First-principles data

Q: What does rev-vdW-DF2 give for interstitially dissolved sulfur just under the stepped (211) face of iridium (areal sulfur concentration 1.4 nm⁻², lowest-energy configuration with the atom 2.15–4.3 Å below the surface) (remark: this method missed its lab check on pure metals; metastable, as a structure with a displaced host atom lies over 1 eV lower)?
A: The E_abs(S) relative to gas-phase H2S minus H2 (negative = energetically favorable) is 4.56 eV and the E_rel with respect to S_ads is 7.10 eV.